Computed values

ωB97X-D3(BJ) predicts that gaseous WCl5(NEt2)⁻ (doublet, anion of: pentachloro(diethylamido)tungsten) has a largest Cl–W–N bond angle of 180 deg.